{"formula": "V7Cr", "sg": "I4/mmm", "case": "(100) surface, 10.4 Å film", "xc": "vdW-DF-C09", "work function [eV]": 4.49}
{"formula": "hexagonal LaPdGa", "sg": "P-6m2, #187", "case": "neutral point defect H_i, 36-site supercell", "xc": "HLE17", "density of states within about 0.4 eV of the Fermi level [states/eV per atom]": 1.168}